Computed values

With PBEsol ΔSCF on r2SCAN+rVV10 geometries, we obtain for a surface Si atom (bonded to 4 Ni and Si, and to O of the adsorbate; 0.1 Å above the adsorbate-free surface's top heavy atom) beside intact adsorbed acetone on bare NiSi(010), in the setting Pnma, whose b is the shortest axis (coverage 0.89 per nm²) (remark: its lab check passed, but had no case like this; the thin slab distorts; the surface is metastable, as it has a lower form) a Si 2p3/2 binding energy (referenced to the Fermi level, calibrated to one measured line) of 99.92 eV and a XPS chemical shift of Si 2p3/2 from the substrate component of 0.16 eV.

With CCSD(T)//ωB97X-D3(BJ), we obtain for the gas-phase dissociation TiCl2(NMe2) → TiCl(NMe2) + Cl (remark: not checked against measurements) a dissociation energy at 0 K of 5.03 eV.

With HSE06 on r2SCAN geometries, we obtain for an In atom (bonded to 6 O; 3.34 Å from the defect) at interstitial H (charge +1; as a hydroxyl; nearest metals In at 2.4 Å, In at 2.5 Å, In at 2.6 Å, Ga at 3.1 Å and In at 3.1 Å) in a-In–Ga–Zn–O with cation ratio In:Ga:Zn = 3:1:1 (remark: such values missed their lab check, which had only other elements; a learned potential made the glass) a ¹¹⁵In NQCC (C_Q) of 212 MHz.

With r2SCAN+rVV10, we obtain for an isolated slab with 8 metal-atom layers built from bulk ferroelectric Pca21 ZrO2 in the (011) orientation (polar axis c, with 2 H2O taken up on each face and 1 × (H⁺ taken off on the positive face and H⁺ added on the negative face) per 38 Å² cell) (remark: not checked against measurements) a surface energy γ (mean of both faces, relative to the crystal and free H2O at 0 K) of 0.39 J m⁻², a formation energy relative to monoclinic P21/c bulk and gas-phase H2O at 0 K of 149.4 meV per cation and a total energy of the corresponding bulk phase relative to the bulk m-phase (P21/c) of 34.8 meV per cation.

With ωB97M-V//ωB97X-D3(BJ), we obtain for gaseous HfCl4(SMe2) (name: tetrachloro(dimethyl sulfide)hafnium) (remark: not checked against measurements) an ionisation energy (vertical) of 10.06 eV, a first adiabatic ionization energy of 9.03 eV, an EA (vertical) of 0.50 eV, an EA_ad of 0.87 eV and a vertical detachment energy of the anion of 1.59 eV.

With PBEsol ΔSCF on r2SCAN+rVV10 geometries, we obtain for a Ta atom (in C8H24N4Ta; bonded to 4 N, and to Ru of the surface) of reacted Ta(NMe2)5 (split into C8H24N4Ta (on Ru) and C2H6N (on Ru)) on bare Ru(0001) surface (coverage 0.99 per nm²) (remark: not checked against measurements; other products may be lower; less sure for a transition metal in a compound) a core-level Ta 4f7/2 binding-energy shift (relative to Ta bonded to 5 N in gaseous Ta(NMe2)5, after adding the adsorbate-free surface's work function) of -0.05 eV.

With r2SCAN, we obtain for wurtzite-structure GaN containing 25 at.% strontium and 25 at.% germanium relative to total cations (stress-free, one quasi-random Ga24Sr12Ge12N48 cell) (remark: not checked against measurements; the gap is narrow, which makes responses unsure) a v_L along c at constant D of 6.46 km/s.

Calculations on the gas-phase ion-pair dissociation e⁻ + InH2(OH2) → InH(OH2)⁺ + H⁻ + e⁻ with ωB97M-V//ωB97X-D3(BJ) (remark: not checked against measurements) yield a 0 K thermochemical threshold energy of 7.99 eV.

With r2SCAN-D4/SMD//B3LYP-D4 with no outer waters and a literature proton hydration energy, we obtain for the aqueous half-reaction [Cu(C4H4O6)(H2O)3] + e⁻ ⇌ [Cu(C4H4O6)(H2O)2]⁻ + H2O (ligand, in any protonation state: L-tartrate) (remark: the same calculation in ωB97M-V/SMD missed its lab check; the method's mean absolute error on like measurements is 0.26 V) a standard electrode potential relative to the standard hydrogen electrode (SHE) of -0.18 V.

Calculations on the Langmuir–Hinshelwood reaction between Mo(NH2)(OH)* and H* giving Mo(NH2)* and H2O* on Mo/N-terminated beta-Mo2N(001) with r2SCAN+rVV10//rev-vdW-DF2 (remark: the same calculation in rev-vdW-DF2 missed its lab check; the program warned about an electronic state; a much lower path may exist) yield an activation energy relative to the separately adsorbed reactants of 2.34 eV.

With transition-state theory on rev-vdW-DF2//r2SCAN+rVV10, we obtain for HfI4 adsorbed on a full inhibitor layer of acetylacetone (enol) (bound by Hacac → C5H7O2* + ½ H2; 2.7 per nm²), less one molecule per cell, on bare W(110) (1.48 nm² cell) (remark: not checked against measurements; with estimated vibrations) an Arrhenius E_des for intact molecular desorption at 250 °C of 3.16 eV, a log10(k_des/s⁻¹) for molecular desorption at 150 °C of -18.8, a log10(k_des/s⁻¹) for molecular desorption at 250 °C of -11.6 and a log10(k_des/s⁻¹) for molecular desorption at 350 °C of -6.7.

With PBEsol, we obtain for interstitial F in BN [F-43m] (in the lowest form on its migration path) (remark: depends on the cell's size; not checked against measurements) a lowest principal value of the elastic dipole tensor for q = +1, E_F = E_VBM (positive = expansive) of 9.4 eV, a middle principal elastic dipole moment at charge +1, Fermi level at VBM (sign convention: positive expands the crystal) of 12.5 eV and a highest elastic dipole principal value for the defect with charge +1, Fermi level at the top of the valence band (expansion positive) of 53.6 eV.